First-principles data

We ran B3LYP-D4/C-PCM on the second intermediate in the aqueous cleavage of the Si-O bond of SiF3-OSi(CH3)3 (a cluster model of a silylated oxide or low-k film) by OH⁻ (3 further explicit waters, etchant at 1 mol/L, associative path; at this point: adduct) and found that its Si-O distance (bond to the leaving group) is 1.699 Å.